NaGeP (P3m1, #156), neutral krypton interstitial, 72-atom cell / HSEsol / theoretical width of the largest electronic gap close to EF: 1.256 eV / theoretical energy separation between the highest filled and lowest empty states: 1.256 eV
TiTaNb2Co8 (P-4m2, #115) / r2SCAN / unit-cell edge length a: 4.771 Å / cell parameter along the c axis: 6.748 Å
BaMgAl2Si (Imm2, #44) / r2SCAN+D3(BJ) (remark: doubtful: it includes the strain energy of another functional's geometry) / ΔEf: -0.29 eV per atom
Ti2Sn (I4/mmm, #139), neutral oxygen interstitial, 27-atom cell, Sn-rich / PBEsol / formation energy: -4.59 eV
CaMg3Nb2N6 (P1) / DD-r2SCANH / theoretical energy band gap: 2.57 eV
Cs5HBr4(100) surface (I4/mmm, #139), 10.1 Å film / HISS+SOC / theoretical min. direct gap: 3.726 eV
InGaAl2N4 (I-42m, #121), neutral antisite indium on the aluminum sublattice, 40-atom cell, from the pure elements / AM05 (remark: doubtful: it includes the strain energy of another functional's geometry) / formation energy: 3.07 eV
Cs2PdF4 (P4/mmm), Sr substituting for Cs, 1 in 8 / LDA / net magnetic moment of the simulation cell (spin only): 1 μ_B / largest single-site spin moment (m_max): 0.165 μ_B
Hf2Sb(001) surface (I4/mmm, #139), 18.9 Å film / LDA / work function φ: 4.29 eV
Ga4Al2N3P3 (P2, #3), zinc at the aluminum position (site 1 of 2), 1 in 8 / PBEsol / unit-cell edge length a: 4.935 Å / lattice parameter b: 4.999 Å / cell parameter along the c axis: 7.822 Å / mean dopant-site bond length (CN = 2): 2.075 Å / atomic volume change ΔΩ/Ω0: -0.101 %
WRh3 (P63/mmc), Cr substituting for Rh, 1 in 18 / r2SCAN / electronic DOS in a window of about ±0.4 eV centered on the Fermi energy: 0.635 states/eV per atom
LaYPt2 (Amm2), (010) surface, 3.8 Å film / HISS / work function φ: 2.63 eV
keithconnite (Pd20Te7), gallium at the palladium position (site 1 of 4), 1 in 20 / r2SCAN / ΔE_sub: -0.29 eV
BaIn2Te4 (Cccm, #66), chlorine at the tellurium position (site 1 of 2), 1 in 16 / HSE06 / theoretical width of the largest electronic gap close to EF: 1.576 eV / theoretical energy separation between the highest filled and lowest empty states: 0.000 eV
famatinite-type InGa3P4 (I-42m, #121), neutral indium vacancy, 32-atom cell / mBJ / net magnetic moment of the simulation cell (spin only): 1.036 μ_B / largest single-site spin moment (m_max): 0.140 μ_B
Sc6Cd5Si (Cmmm) / r2SCAN / ΔEf: -0.39 eV per atom
Mn2ZnGa9 (P1, #1), far pair / HSE06 (remark: doubtful: it includes the strain energy of another functional's geometry) / E_int of the pair (< 0 for attraction): 0.102 eV
Sn2PtS6 (C2/m, #12), 2D sheet, 2 layers / rev-vdW-DF2 / harmonic mean of the directional hole effective masses: 1.105 m₀
FeCuTi4Si4 (Cm) / r2SCAN / V/N: 14.0 Å^3/atom
PdCuZn2 (P4/mmm, #123), neutral palladium vacancy, 32-atom cell / N12-SX / electronic DOS in a window of about ±0.4 eV centered on the Fermi energy: 0.254 states/eV per atom
Ba2Mg4GaSn3 (C222), Zn substituting for Mg (site 2 of 3), 1 in 12 / GAM / electronic DOS in a window of about ±0.4 eV centered on the Fermi energy: 0.372 states/eV per atom
Mn2Pd4SnSb (R-3m, #166) / r2SCAN+rVV10 / electronic DOS in a window of about ±0.4 eV centered on the Fermi energy: 0.385 states/eV per atom / spin polarization P close to the Fermi level: -7.09 % / largest single-site spin moment (m_max): 4.290 μ_B
SrPtAs(100) surface (I4_1md, #109), 12.8 Å film / TM / work function φ: 3.28 eV
Li3TaO4 (I-43m, #217) / r2SCAN / unit-cell edge length a: 8.404 Å
Rh7Co2 (P-31m) / optB86b-vdW (remark: not the ground state) / net spin moment: 0.46 Bohr magnetons per atom
LaY3PtCu3 (Pmm2) / PBEsol / ΔEf: -0.46 eV per atom
Mn3Ge (R-3m) / LDA / electronic DOS in a window of about ±0.4 eV centered on the Fermi energy: 1.623 states/eV per atom / spin polarization P close to the Fermi level: 13.80 % / largest single-site spin moment (m_max): 1.981 μ_B [experiment: Mn3Ge (hexagonal, P63/mmc): ordered moment = 2 μB (for Mn, neutron diffraction)]
Cs2RbScF6 (Fm-3m) / WC (remark: doubtful: it includes the strain energy of another functional's geometry) / energy of mixing ΔE_mix (reference states: Cs3ScF6 and Rb3ScF6, both in space group Fm-3m): -31.98 meV per atom
Mg4La5Al(110) surface (P4/mmm, #123), 5.5 Å film / HSE06 / work function φ: 2.92 eV
InSnI3(001) surface (C2/m, #12), 11.6 Å film / PBEsol / ionisation energy: 5.18 eV
Pd2AgSn (P4/mmm), neutral Pd interstitial, 32-atom cell / r2SCAN / electronic DOS in a window of about ±0.4 eV centered on the Fermi energy: 0.443 states/eV per atom
D019 WIr3, palladium at the iridium position, 1 in 18 / HSEsol / electronic DOS in a window of about ±0.4 eV centered on the Fermi energy: 0.436 states/eV per atom